Computed values

We ran HSE on Cu2GeSSe2 (100) in Cmc21 (d_slab = 5.8 Å) and found that its mean distance to the nearest neighbour is 2.298 Å, its distance between the film's outermost nuclei is 4.043 Å and its shortest distance between two atoms is 2.276 Å.
When Ca2MgO3 (010) in Immm (d_slab = 11.6 Å) is calculated with HSE, the mean distance to the nearest neighbour is 2.232 Å, the distance between the film's outermost nuclei is 9.396 Å and the shortest distance between two atoms is 2.167 Å.
We ran r²SCAN on Nb2WRuO8 (010) in Cmmm (d_slab = 6.9 Å) and found that its mean distance to the nearest neighbour is 1.925 Å, its distance between the film's outermost nuclei is 6.716 Å and its shortest distance between two atoms is 1.792 Å.
When ScNiSn (100) in Pnma (d_slab = 9.9 Å) is calculated with r²SCAN, the mean distance to the nearest neighbour is 2.591 Å, the distance between the film's outermost nuclei is 10.10 Å and the shortest distance between two atoms is 2.489 Å.
We ran r²SCAN on YCu4As2 (100) in P42/mnm (d_slab = 11.0 Å) and found that its mean distance to the nearest neighbour is 2.500 Å, its distance between the film's outermost nuclei is 10.46 Å and its shortest distance between two atoms is 2.389 Å.
We ran r²SCAN on Pt4Ag (001) in C2/m (d_slab = 12.0 Å) and found that its mean distance to the nearest neighbour is 2.679 Å, its distance between the film's outermost nuclei is 10.47 Å and its shortest distance between two atoms is 2.636 Å.
When a two-dimensional crystal of NiTeS in P3m1 (4-layer) is calculated with r²SCAN+D3(BJ), the mean distance to the nearest neighbour is 2.387 Å, the height between the outermost atoms is 17.19 Å and the mean spacing of the layers is 4.901 Å.
When the (101) surface of BaCo6As4 in I4/mmm (3.7 Å film) is calculated with GGA-PBEsol (remark: doubtful), the mean distance to the nearest neighbour is 2.364 Å, the distance between the film's outermost nuclei is 4.590 Å and the shortest distance between two atoms is 2.219 Å.
We ran GGA-PBEsol on a film with its surfaces parallel to the (001) planes of VP4 (t ≈ 8 Å, outermost P atoms replaced with As) and found that its mean distance to the nearest neighbour is 2.228 Å, its height between the outermost atoms is 6.929 Å and its distance from a replaced site to the nearest atom of the rest of the film is 2.322 Å.
When the (110) surface of FeZn2 in I4/mmm (3.6 Å film) is calculated with r²SCAN, the mean distance to the nearest neighbour is 2.499 Å, the distance between the film's outermost nuclei is 1.958 Å and the shortest distance between two atoms is 2.347 Å.
When FeCo2 (001) in C2/m (d_slab = 11.9 Å) is calculated with GGA-PBEsol, the mean distance to the nearest neighbour is 2.351 Å, the distance between the film's outermost nuclei is 10.93 Å and the shortest distance between two atoms is 2.281 Å.
We ran r²SCAN on AgCrTe2 (11-20) in R-3m (d_slab = 3.9 Å) and found that its mean distance to the nearest neighbour is 2.656 Å, its distance between the film's outermost nuclei is 2.319 Å and its shortest distance between two atoms is 2.649 Å.
When InAl2As3 (010) in Pmn21 (d_slab = 12.4 Å) is calculated with HSE, the mean distance to the nearest neighbour is 2.488 Å, the distance between the film's outermost nuclei is 10.63 Å and the shortest distance between two atoms is 2.467 Å.
When Zn2CdO3 (100) in Cmc21 (d_slab = 10.1 Å) is calculated with r²SCAN, the mean distance to the nearest neighbour is 1.964 Å, the distance between the film's outermost nuclei is 8.753 Å and the shortest distance between two atoms is 1.864 Å.
When zinc-blende InP (110) in F-43m (d_slab = 10.4 Å) is calculated with HSE, the mean distance to the nearest neighbour is 2.533 Å, the distance between the film's outermost nuclei is 8.766 Å and the shortest distance between two atoms is 2.509 Å.
When YPtPdIn (110) in F-43m (d_slab = 4.7 Å) is calculated with r²SCAN, the mean distance to the nearest neighbour is 2.749 Å, the distance between the film's outermost nuclei is 2.594 Å and the shortest distance between two atoms is 2.732 Å.